Crystal  Case  Method  Remark  Gibbs free energy at 25 °C of adduct intermediate Int5 referenced to the infinitely separated reactants [kJ/mol]  ΔG(TS6, Ge–O cleavage) vs. separated reactants at 25 °C [kJ/mol]  Product-complex free energy at 25 °C, referenced to the free reactants [kJ/mol]
the aqueous cleavage of the Ge-O bond of GeF3-OGe(OH)3 (a cluster model of GeO2) by H2O2 (keeping its O-O bond)  3 further explicit waters, etchant at 1 mol/L, associative path  PBE0-D3(BJ)/SMD//B3LYP-D4  this method missed its lab check  1.2  6.5  -13.8